Simulation summary

[r2SCAN+rVV10] Sr₃MgFe₂O₆ (P4/mmm): cell volume per atom = 13.5 Å³/atom
[PET-OMat-S (machine-learned potential)] BaAl2HfO6 (P4/mmm): softest optical mode frequency at q = 0 (negative if unstable) = -225.6 cm⁻¹
[DFT-PBEsol] Li₄VH₄ (I4/m) (remark: not the ground state; doubtful): density of states N(E) averaged over approximately E_F ± 0.2 eV = 0.049 states/eV per atom, spin polarization near the Fermi level = -99.21 %
[DFT-r2SCAN] Sr2AuC (Cmcm): density of states N(E) averaged over approximately E_F ± 0.2 eV = 0.689 states/eV per atom
[DFT-PBEsol] LiSc (P4mm): cell volume per atom = 21.3 Å³/atom
[DFT-PBEsol] V2CoNiSi2 (R3m): cell volume per atom = 13.0 Å³/atom
[PBE+D3(BJ)] ordered WS₁.₅Te₀.₅ (Pmc2₁), -2.4% uniaxial strain along [100] (remark: without LO-TO splitting): ω_max(Γ) = 416 cm⁻¹
[DFT-PBEsol] PbSrSn₂O₆ (Fm-3m): mass density = 7.751 g cm⁻³, average nearest-neighbor distance = 2.202 Å, unit-cell parameter a = 8.135 Å, average of the 6 shortest interatomic distances from the Sn site = 2.034 Å